formula & symmetry & case & method & remark & result \\
\hline
monoclinic CdLi2Se2SnTe2 & C2, no. 5 & - & DFT-r2SCAN & - & density 4.653 g/cm^3; nearest-neighbor distance averaged over all atoms 2.609 Å; length of lattice vector a 13.77 Å; lattice constant b 6.165 Å; c-axis lattice parameter 6.138 Å; cell angle beta (conventional cell) 115.6 ° \\
tetragonal CdTe2Zn & P-4m2, no. 115 & superlattice, 4/4 stacking & DFT-r2SCAN & - & density 5.654 g/cm^3; nearest-neighbor distance averaged over all atoms 2.735 Å; length of lattice vector a 4.464 Å; c-axis lattice parameter 25.53 Å; avg. distance from Cd to its 4 NNs 2.818 Å; avg. distance from Zn to its 4 NNs 2.673 Å \\
ZrTiSnS6 & P3m1 & - & r2SCAN+D3(BJ) & doubtful: two programs disagree under rVV10 & lowest optical phonon frequency at Γ (imaginary shown as negative) 24.11 cm^-1 \\
orthorhombic Br2H5N & Imm2, no. 44 & - & HSE06+D3 & - & lowest optical phonon frequency at Γ (imaginary shown as negative) 61.11 cm^-1 \\